{"formula": "La6C2N", "sg": "C2/m", "xc": "r2SCAN+rVV10", "remark": "metallic, and in good metals electrons carry most of the heat", "bulk over shear modulus": 3.27, "longitudinal sound speed [km/s]": 3.00, "transverse sound speed [km/s]": 1.40, "mean sound speed [km/s]": 1.57, "Debye temperature [K]": 156, "minimum lattice thermal conductivity [W/(m K)]": 0.36}
{"formula": "Zr2Mo4Ga3C3", "sg": "C2/c", "xc": "r²SCAN", "mean Bader charge (Zr) [e]": 1.65, "mean Bader charge (Mo) [e]": 0.79, "mean Bader charge (Ga) [e]": -0.53, "mean Bader charge (C) [e]": -1.63}
{"formula": "C16H12FeO2Se", "sg": "P-1", "xc": "r2SCAN+rVV10", "energy of formation [eV per atom]": 0.0}
{"formula": "NiCrO3", "sg": "P-1", "xc": "r2SCAN+U", "distance to the next valence band of its spin [eV]": 0.19}
{"formula": "Na2CePuBr8", "sg": "P2/m", "xc": "r2SCAN+U", "mean Bader charge (Na) [e]": 0.89, "mean Bader charge (Ce) [e]": 2.01, "mean Bader charge (Pu) [e]": 1.97, "mean Bader charge (Br) [e]": -0.72}
{"formula": "TlMnCl3", "sg": "Pnma", "xc": "r2SCAN+U+rVV10", "bulk over shear modulus": 2.29, "longitudinal sound speed [km/s]": 3.12, "transverse sound speed [km/s]": 1.64, "mean sound speed [km/s]": 1.84, "Debye temperature [K]": 188, "minimum lattice thermal conductivity [W/(m K)]": 0.42}
{"formula": "AgMnSe2", "sg": "P-3m1", "xc": "r²SCAN", "electrons per atom (filled shells, Ag 4d)": 9.8, "band centre from the Fermi level (filled shells, Ag 4d) [eV]": -3.96, "electrons per atom (filled shells, Mn 3d)": 5.3, "band centre from the Fermi level (filled shells, Mn 3d) [eV]": -3.45, "electrons per atom (filled shells, Se 4p)": 4.8, "band centre from the Fermi level (filled shells, Se 4p) [eV]": -3.27}
{"formula": "Mg2CrIr5B2", "sg": "P4/mbm", "xc": "r²SCAN", "elastic constant (C11) [GPa]": 359, "elastic constant (C12) [GPa]": 175, "elastic constant (C13) [GPa]": 140, "elastic constant (C33) [GPa]": 468, "elastic constant (C44) [GPa]": 123, "elastic constant (C66) [GPa]": 106}